Calculated properties

Task: estimate the r2SCAN result for Rh₂CaSiP [I4mm].
Answer: interband contribution to ε_2 at 3 eV 11 and interband contribution to ε_2 at 5 eV 5.8